First-principles data

tetragonal Au4KFrP2 [No. 119], point defect Cd_Au, 1/16 substitution by M11-L → calculated widest gap near the Fermi level 0.867 eV, calculated gap between filled and empty levels 0.000 eV
orthorhombic ZnMn3F8 [No. 21], neutral point defect V_F (site 1 of 3), cell size N_atoms = 36 by PBEsol+U (remark: not the ground state) → calculated widest gap near the Fermi level 1.398 eV, calculated gap between filled and empty levels 0.406 eV
orthorhombic SnMgRbCs [No. 38], neutral point defect V_Mg, cell size N_atoms = 32 by HSE → calculated widest gap near the Fermi level 0.350 eV, calculated gap between filled and empty levels 0.350 eV, net spin moment of the cell 2 μB, largest spin moment on one atom 0.307 μB
tetragonal MgSeO4 [No. 82], vanadium at the Se position, 1/8 substitution by r²SCANh → calculated widest gap near the Fermi level 4.692 eV, calculated gap between filled and empty levels 0.000 eV, net spin moment of the cell 1 μB, largest spin moment on one atom 0.261 μB
monoclinic ReI3 [No. 11], point defect Cl_I (site 3 of 6), 1/18 substitution by HSE → calculated widest gap near the Fermi level 1.339 eV, calculated gap between filled and empty levels 1.339 eV
NaBi2TaO6 [R3], W substituting for Ta, 1 in 4 by r²SCAN (remark: doubtful: the run may have ended in a false, metastable or unconverged electronic or spin state) → calculated widest gap near the Fermi level 3.055 eV, calculated gap between filled and empty levels 0.000 eV
Cd7S2Se3Te2 [Cm], As substituting for Te (site 2 of 2), 1 in 6 by HSE (remark: doubtful: a missing or small moment may come from starting with too little spin, or none) → calculated widest gap near the Fermi level 0.636 eV, calculated gap between filled and empty levels 0.000 eV, net spin moment of the cell 0.000 μB, largest spin moment on one atom 0.000 μB
monoclinic MnLi2Br5 [No. 8] by HSE → calculated widest gap near the Fermi level 2.135 eV, calculated gap between filled and empty levels 1.676 eV, largest spin moment on one atom 4.014 μB